Simulation summary

Within HISS, the (100) surface of Na4OI2 (I4/mmm) (6.9 Å film) is found to have a theoretical smallest direct gap of 3.802 eV.
Sn replacing In (site 2 of 3) in In5GaN6 (P2) (substitution level 1/10) was studied in SG4, where its substitution energy equals 0.16 eV.
Sb replacing Si (4-fold site) in Sr2Pd4ZnSi3 (P-4m2) (substitution level 1/12) was studied in DFT (r2SCAN), where its lattice constant a equals 4.379 Å, its lattice constant c equals 9.916 Å, its mean distance from the doped site to its 4 nearest neighbours equals 2.697 Å and its change in volume per atom equals 1.468 %.
A neutral Mn vacancy (site 2 of 5) in Mn14FeCo (P4/mmm) (32-atom cell, from the pure elements) was studied in PET-OMat-S (machine-learned potential) (remark: doubtful: it relaxed to a cell whose proportions differ from the given one's by over 8%), where its formation energy equals 2.30 eV.